Calculations on an O atom (neighbours Zn at 1.96 Å (which has 4 O), Zn at 1.97 Å (3 O), Ga at 2.11 Å (5 O), In at 2.19 Å (6 O); 3.38 Å from the defect) at an O vacancy holding one H (charge -1; as H on metal; the missing O was bonded to 1 In, 1 Ga and 2 Zn; nearest metals Ga at 1.9 Å, Zn at 2.1 Å, In at 2.3 Å, Ga at 2.4 Å and Zn at 2.5 Å) in amorphous InGaZnO<sub>4</sub> quenched at 270 K/ps with LAK on r2SCAN geometries (remark: such values missed their lab check; a learned potential made the glass; metals trap two of the electrons, and in HSE06 such forms are almost never as stable as charge +1) yield a ¹⁷O quadrupolar coupling constant C_Q of 2.09 MHz and an electric-field-gradient (EFG) asymmetry η of 0.46.